Calculated properties

rhombohedral Be4LiAs3 in R3m; DFT (r2SCAN); mean atomic volume 14.6 Å^3/atom
hexagonal AuCoO2 in P63/mmc; hybrid DFT (HSE06); calculated minimum vertical gap between the valence and conduction bands 2.43 eV